Calculated properties

- Zr(C2H4)Br3 on aluminum-terminated D0₂₃-structured ZrAl3(110): rev-vdW-DF2 Zr-H bond length within the adsorbate 2.25 Å, C-C bond length within the adsorbate 1.54 Å
- O vacancy near the interface of SiO2 on the ±c polar faces of 4H-SiC, 0.4 Å into the amorphous SiO2 from interface 2, the C face, (000-1), of 4H-SiC against SiO2, total charge 0, reaction: Si-C + H2O → Si-OH + H-C: r²SCAN (remark: one path at one site in one model; the top is that of the reactants' approach, before the bond breaks; not checked against measurements) forward barrier 0.22 eV, reverse barrier 3.13 eV
- interstitial H near the HfO2/Ge(001) interface, 0.1 Å into the Ge from interface 2, the lower (001) face of Ge against HfO2, bonded to 1 O at charge +1, bonded to 1 O at charge -1: TASK (remark: one site in one model; one charge is only metastable; includes a wider rearrangement of the stack; the H stays a proton, with its electrons on the stack's own atoms; its depth differs with its charge; the same calculation in HSE06 missed its lab check) transition level above valence band of Ge (+1/0) 2.74 eV, transition level above valence band of Ge (+1/-1) 1.59 eV
- am-Al2O3 with a surface OH concentration of 7.2 per nm², C atom (bonded to H and 2 C; C-C 1.41 Å; one of 3 alike) of adsorbed MgCp2 (with a ligand detached from its metal), adsorbed at a surface density of 0.90 × 10¹⁴ per cm²: r2SCAN+rVV10 (remark: one small patch, and a learned potential made the glass; the surface is metastable, as it has a lower form; partly dissociated, with a bond stretched by over 18%; a bond of the surface opens) bond length C-H 1.08 Å, height above the adsorbate-free surface's top heavy atom 0.8 Å
- a single Ga adatom on Ta(110): RPBE (remark: the same calculation in r2SCAN+rVV10 missed its lab check on barriers) hopping diffusion barrier in the easiest direction 0.308 eV
- exchange reaction WH(O)F3(g) + BH3(g) → WH2(O)F2(g) + BH2F(g): r2SCAN-D4//ωB97X-D3(BJ) (remark: not checked against measurements) transition-state enthalpy at 298 K (relative to the separated reactants, singlet path, step 2 of 2) -36.4 kJ/mol
- gas-phase ion-pair formation e⁻ + TeH(OtBu) → Te(OtBu)⁺ + H⁻ + e⁻: B2GP-PLYP-D3(BJ)//ωB97X-D3(BJ) (remark: not checked against measurements) thermochemical threshold energy at 0 K 9.83 eV
- a-GaZnO (Ga:Zn = 1:5), O atom (bonded to 4 Zn; 3.58 Å from the defect) at interstitial H (charge +1; as a hydroxyl; nearest metals Zn at 2.5 Å, Zn at 2.5 Å, Ga at 2.7 Å, Zn at 2.9 Å and Zn at 3.3 Å): HSE06 on r2SCAN geometries (remark: such values missed their lab check; a learned potential made the glass) quadrupole coupling C_Q of ¹⁷O 2.93 MHz
- gas-phase dissociation Y(NEtMe)2(OH) → Y(NEtMe)2 + OH: PBE0-D3(BJ)//ωB97X-D3(BJ) (remark: not checked against measurements) bond dissociation energy at 0 K 5.21 eV
- amorphous Ga-Zn oxide (Ga:Zn = 2:1), O atom (neighbours Ga at 1.86 Å (which has 4 O), Ga at 1.88 Å (4 O), Zn at 1.95 Å (4 O); 2.94 Å from the defect) at an O vacancy (charge +2; the missing O was bonded to 2 Ga and 1 Zn; nearest metals Ga at 2.3 Å, Ga at 2.5 Å, Ga at 2.6 Å, Zn at 3.1 Å and Ga at 3.4 Å): LAK ΔSCF on r2SCAN geometries (remark: not checked against measurements; a learned potential made the glass; without the cell's charged background, about 0.2 eV higher per unit of positive charge) core-level O 1s binding-energy shift (relative to its element's mean in the defect-free film) -0.48 eV
- α-cristobalite SiO2(101) at a hydroxyl coverage of 4.9 nm⁻² (one OH per silanol Si), reaction Ge-O-H* + Sn(NMe2)4 → Ge-O-Sn(NMe2)3* + HNMe2 (next cycle's ligand exchange; following O-H* + GeCl4 → O-GeCl3* + HCl and then O-GeCl3* + H2O → O-GeCl2(OH)* + HCl and then O-GeCl2(OH)* + H2O → O-GeCl(OH)2* + HCl and then O-GeCl(OH)2* + H2O → O-Ge(OH)3* + HCl; the grafted Ge is bonded to one O of the surface), simulation box cross-sectional area: 1.63 nm2: RPBE//r2SCAN+rVV10 (remark: not checked against measurements) adsorption energy before reaction (negative if bound) 0.04 eV, reaction energy (from the separated reactants to the separated products) -0.42 eV, reaction energy (from the separated reactants to the separated products, at the best site found) -0.62 eV, reaction energy (from the separated reactants to the adsorbed products, before desorption) -0.12 eV, desorption energy of the gaseous product -0.30 eV
- InGaZnO4 (amorphous), reaction In-O + H2S → In-SH + H-O of one molecule with one In-O bond, one representative scissile bond (2.19 Å), attacked In centre bound to 6 O, leaving-group O bound to 4 In at 108°, 112° and 139° to the scissile bond: r2SCAN+rVV10 (remark: a learned potential made the glass; other bonds change too) zero-point correction to the energy of the molecule beside the bond before it reacts (relative to the free gas and the empty glass) 0.13 eV
- monoclinic ZrO2 [P21/c, No. 14], point defect Sn_Zr, M_tot = 1 μ_B at q = -1, M_tot = 0 μ_B at q = -2: DD-r2SCAN (remark: one charge is never the lowest (negative U); such values missed their lab check) vertical emission energy if radiative (electron capture at charge -1) 0.33 eV, vertical photoionization energy (electron release from charge -2) 2.59 eV
- reaction Ir(CH2CHCH2)(CO)3(g) + 19/4 O2(g) → Ir(s) + 6 CO2(g) + 2 H2(g) + 1/2 H2O(g): ωB97M(2) with measured sublimation enthalpies (remark: the same calculation in ωB97M-V missed its lab check) reaction enthalpy at 298 K -20.75 eV
- HfZrO4 [Pc], Mg on Hf's site next to a vacancy of O, on the O site with 2 Hf + 1 Zr neighbours at a mean 2.11 Å, net spin 1 μB at charge -1 and 0 μB at charge -2, in a metastable form at charge -2: DD-r2SCAN (remark: such values missed their lab check) vertical emission energy if radiative (electron capture at charge -1) 0.23 eV, vertical photoionization energy (electron release from charge -2) 2.08 eV
- otherwise H-terminated Ge(001)-(2×1), reaction Br* + H* → HBr(g) (recombinative desorption) at neighbouring atoms of two dimers in one row (Ge-Br and Sn-H), slab model with a 2.56 nm² lateral cell: transition-state theory on rev-vdW-DF2//r2SCAN+rVV10 (remark: r2SCAN+rVV10 missed its lab check on barriers; the products lie above the transition state; the saddle may be that of another motion) log10 of the rate constant of crossing the barrier in s⁻¹ (300 °C) 1.9, log10 of the rate constant of crossing the barrier in s⁻¹ (400 °C) 3.8, log10 of the rate constant of crossing the barrier in s⁻¹ (500 °C) 5.1
- GaN [P63mc], interstitial Ni at the perfect basal screw dislocation, Burgers vector 1/3⟨11-20⟩, line along ⟨11-20⟩, core structure: shuffle set, in the middle of a six-membered ring, one defect per 12.7 Å of line: HSE06 on r2SCAN geometries (remark: the same calculation in r2SCAN missed its lab check in Si) binding energy to the dislocation (positive if they attract, charge +1) 2.14 eV, binding energy to the dislocation (positive if they attract, charge +2) 1.81 eV, binding energy to the dislocation (positive if they attract, charge 0) 2.47 eV
- (Ca, Ti) co-doped layered hexagonal AlN with 8.33% Ca and 8.33% Ti on the cation sites, layers held flat, +1% biaxial strain relative to the wurtzite phase's (0001) plane, one Al40Ca4Ti4N48 SQS cell: r2SCAN+rVV10 effective coordination number of Al 3.7, mean bond length of Al 1.862 Å, effective coordination number of Ca 4.6, mean bond length of Ca 2.158 Å, effective coordination number of Ti 4.3, mean bond length of Ti 1.937 Å
- SiO2 layer on Si0.75Ge0.25(001) strained to match silicon in-plane, Si dangling bond (backed by two Si and one Ge, a centre of the Pb family) with P in place of the Si near the interface, 0.9 Å deep in Si0.75Ge0.25, measured from interface 1: HISS (remark: one site in one model; shallow levels aren't counted) stable charge across the gap of Si0.75Ge0.25 0.00 e
- interstitial H in amorphous In-Ga-Sn-Zn oxide (In:Ga:Sn:Zn = 2:1:1:2), 145-atom sample no. 6: HISS (remark: a learned potential made the glass; not checked against measurements) transition level below conduction band (+1/-1, between each charge's most stable site, counting only the hydride at -1) -0.79 eV, transition level below conduction band (+1/-1, between each charge's most stable site) -0.62 eV
- polar orthorhombic (Pca21) Hf0.5Zr0.5O2 with Ti on 12.5% of the cation sites, (111) film at +2% biaxial strain, one quasi-random Hf14Zr14Ti4O64 cell: r²SCAN (remark: not checked against measurements) theoretical band gap (counting any defect levels) 3.50 eV
- interstitial H atom close to the interface of HfO2/SiO2 with Si0.5Ge0.5(001) pseudomorphically strained to Si, 0.6 Å into the amorphous SiO2 from interface 1, the upper (001) face of Si0.5Ge0.5 against SiO2, bonded to 1 Ge + 1 Si at charge +1, bonded to 1 Si at charge -1, Fermi level at the VBM of Si0.5Ge0.5, against H2 molecules: HISS (remark: one site in one model; its rebonding leaves an atom further out short of a bond; not checked against measurements) formation energy (charge 0) 1.17 eV, formation energy (charge -1) 1.78 eV
- substitutional Co on the B site (Co_B) in freestanding monolayer h-BN: rev-vdW-DF2 (remark: depends on the cell's size; not checked against measurements) formation energy when neutral (from hcp Co and α-B) 6.23 eV
- the aqueous cleavage of the Ti-O bond of TiF3-OSi(OH)3 (a cluster model of a silicate of Ti) by F⁻, 3 further explicit waters, etchant at 1 mol/L, a path on which the metal first binds the new group: ωB97M-V/C-PCM//B3LYP-D4 (remark: this method missed its lab check; the change with temperature is unreliable; the metal has fewer neighbors than in many solids, so may react far more easily than its film; the metal may hold too few waters; ωB97M-V's barriers on metals are below measured ones; forms with a further bridge, which can be much lower, were left out) log10 of the Eyring rate per bond in s⁻¹ (80 °C, 1 mol/L of etchant) 6.4